Formula, Space group, System, Functional, Remark, Result
ordered Hf0.5Zr0.5O2, P-1, "interstitial chromium, atomically ordered alloy", r2SCAN with HSE06 band edges, a lower state may be missing; less sure for a partly filled d or f shell; a charge may not be stable; the carriers may be the host's own; the host's gap may be too narrow, transition level above valence band (-1/-3) 5.31 eV; transition level below conduction band (-1/-3) 0.07 eV
interstitial carbon close to the interface of SiO2 with the (1-100) face of 4H-SiC, -, "4H-SiC side of interface 2, 6.2 Å deep, C_1Si_2 in the +2 state, Si_4 in the -2 state", r2SCAN meta-GGA, one site in one model; its depth differs with its charge; the same calculation in HSE06 missed its lab check, transition level above valence band of 4H-SiC (0/-1) 2.00 eV
W(110)–monoclinic HfO2(010)–W(110) junction with O added at an areal density of 5.6 nm⁻², -, Hf atom (bonded to 6 O at 2.01 to 2.74 Å and 1 W at 3.22 Å; 2.0 Å from the defect's centre; 2.6 Å into the monoclinic HfO2(010) from the electrode's outer plane) at an O vacancy (1.9 Å into the monoclinic HfO2(010) from the electrode's outer plane) in a stack, LAK ΔSCF on r2SCAN geometries, "atoms' shifts narrowly missed their lab check; one small model of the interface; a final state screened by an electron from the metal, up to 1 eV under the poorly screened one; the oxide's binding energies are probably too high", "difference of the Hf 4f binding energy from that of gaseous HfF4 (the solid's counted from the Fermi level, and the gas's from the vacuum level) -9.16 eV"
an extra Ni atom in organosilicate glass (SiCOH) with one methyl group to three Si, -, "charge +2, Fermi level at mid-gap, mean over cells' lowest sites", r2SCAN meta-GGA, not checked against measurements; the glass is a bond-switching model, solution energy (against bulk Ni) 4.65 eV; solution energy (against a free Ni atom) 0.06 eV
bare Cu(111) surface, -, "N atom (bonded to 2 C and Si, and to Cu of the surface) of intact adsorbed SiH3(NMe2), coverage = 1.14/nm2", r2SCAN+rVV10, -, bond length N-C 1.47 Å; bond length N-Si 1.79 Å; bond length N-Cu (to the surface) 2.18 Å; height above the adsorbate-free surface's top heavy atom 2.3 Å
N5Ta4, I4/m, interstitial vanadium diffusion, r2SCAN meta-GGA, -, Bader charge of V (at the transition state) 1.51 e; magnetic moment of V (at the transition state) 1.77 μB; relaxation volume (at the transition state) 13.9 Å³; shortest V-N distance (at the transition state) 2.03 Å
amorphous phase of In-Ga-Zn-O with 3:2:1 cation stoichiometry, -, "O atom (bonded to 1 In, 1 Ga and 1 Zn at 1.85 to 2.08 Å), pristine, quenched model 7", r2SCAN meta-GGA, such values missed their lab check; a learned potential made the glass, quadrupole coupling C_Q of ¹⁷O 5.83 MHz; field-gradient asymmetry η 0.16
hafnon (hafnium silicate), -, "fluorine atom occupying an oxygen lattice site neighboring a titanium atom occupying a hafnium lattice site, charge 0, spin 1/2, about Cs symmetry, nucleus: Si with 4 O at 1.62 to 1.63 Å, 3.45 Å from the atom with the most spin", HSE06 hybrid DFT, the isotropic part lacks core polarization, principal ²⁹Si hyperfine value (smallest in size) -4.77 MHz; principal ²⁹Si hyperfine value (middle in size) -4.86 MHz; principal ²⁹Si hyperfine value (largest in size) -6.83 MHz
EtSH adsorbed on α-quartz SiO2(0001) with 9.7 F per nm², -, 0.70 intact molecules per nm², HSE06-D3//r2SCAN+rVV10, not checked against measurements, adsorption energy (negative if bound) -0.30 eV
hexagonal gallium nitride, -, "arsenic atom occupying a nitrogen lattice site neighboring a lithium atom occupying a gallium lattice site, charge -1, spin 1/2, about C3v symmetry, nucleus: Ga with 4 N at 1.96 to 1.97 Å, 3.49 Å from the atom with the most spin", DD-PBE0 on HSE06 geometries, -, quadrupole coupling eQVzz/h of ⁶⁹Ga 5.49 MHz; net spin on the atom (in its Voronoi cell) 0.004 electrons
atomic H adsorbed on Si-terminated NbSi2(10-12) precovered with 5.2 Cl per nm², -, 1.53 nm² cell, rev-vdW-DF2, -, shortest bond from adsorbate H to surface Si 1.51 Å
T-phase (P4mm) PbTiO3 (001) layer between two grounded Cu (001) contacts, -, "single-domain slab of 16 cation layers, bottom plane TiO2, top plane PbO, fcc Cu constrained to the slab's in-plane lattice, abrupt contacts, initially downward polarization spontaneously reversed to upward", HSE06 band edges on the r2SCAN+rVV10 line-up, "this method missed its lab check; the electrode is strained by up to 8.7%; a band edge is near the Fermi level in r2SCAN+rVV10, so carriers may spill into the film", electron barrier (interface that the polarization points away from) 1.39 eV; electron barrier (interface that the polarization points toward) 0.70 eV; hole barrier (interface that the polarization points away from) 1.51 eV; hole barrier (interface that the polarization points toward) 2.20 eV
SiO2 on Si(001) (model 3), -, "Si dangling bond (backed by three Si, a model of the Pb1 centre) near the interface, 1.0 Å into the Si from interface 1, total charge -1, reaction: Si-H → bare Si + H in a nearby bond", r2SCAN meta-GGA, one path at one site in one model; the bonds that change differ from those named; the same calculation in HSE06 missed its lab check, energy of the transition state relative to the neutral passivated site alone and an electron at the conduction edge of Si 2.49 eV; energy of the final state relative to the neutral passivated site alone and an electron at the conduction edge of Si 2.26 eV
(100)-oriented molybdenum with 15.2 × 10¹⁴ sulfur atoms/cm² added to its bare surface, -, "recoil ejection of S from the surface, 0.79 nm² slab at 0 K, outermost S launched along the outward normal, 3 bonds to substrate Mo", r2SCAN meta-GGA, this method missed its lab check on differences between elements' cohesive energies, frozen-atom removal energy (to take neutral S far away with every atom frozen) 5.96 eV
hydroxylated m-HfO2(-111) with terminal and bridging OH coverages of 2.3 and 2.3 nm⁻², -, "C atom (in a molecule with no bond to the surface; bonded to 3 H and C; one of 2 alike) of intact adsorbed Ru(EtCp)2, coverage = 0.76/nm2", PBEsol ΔSCF on r2SCAN+rVV10 geometries, not checked against measurements, core-level C 1s binding-energy shift (relative to C bonded to 3 H and C in gaseous Ru(EtCp)2) -0.52 eV
Nb2O5 (amorphous), -, "reaction Nb-O + CH3OH → Nb-OCH3 + H-O of one molecule with one Nb-O bond, breaking one 3.39 Å bond, chosen for its low saddle-point energy, between an attacked Nb with 5 O ligands and a leaving O linking 2 Nb at 113° and 134° to the bond", r2SCAN+rVV10, "a learned potential made the glass; other bonds change too; rough, as the saddle's unstable mode wasn't resolved; the attacked bond doesn't fully break; counted from a lower form of the glass", zero-point correction to the transition-state energy (relative to the free gas and the empty glass) 0.00 eV